With LAK on r2SCAN geometries, we obtain for an H atom (neighbours Ga at 1.81 Å (which has 4 O), In at 1.96 Å (5 O), In at 2.23 Å (5 O); nearest O at 2.44 and 2.49 Å) at an O vacancy holding one H (charge +1; as H on metal; the missing O was bonded to 3 In and 1 Ga; nearest metals Ga at 2.0 Å, In at 2.1 Å, In at 2.2 Å, In at 2.4 Å and In at 3.6 Å) in a-In-Ga-O (cation ratio In:Ga = 3:1) (remark: such values missed their lab check, which had only other elements; a learned potential made the glass) a quadrupole coupling C_Q of ²H of -0.029 MHz and a field-gradient asymmetry η of 0.88.

Calculations on an H atom (neighbours Zn at 1.58 Å (which has 3 O); nearest O at 2.53 and 3.04 Å; H at 1.54 Å) at two interstitial H from a split H2 (charge 0; as one H on metal and a hydroxyl; the metals nearest to either H are Zn at 1.6 Å, Ga at 2.5 Å, Zn at 2.5 Å, Ga at 3.2 Å and In at 3.7 Å) in amorphous InGaZnO4 with a low mass density of 4.75 g cm⁻³ with r2SCAN (remark: such values missed their lab check, which had only other elements; a learned potential made the glass) yield a quadrupole coupling C_Q of ²H of 0.062 MHz and a field-gradient asymmetry η of 0.22.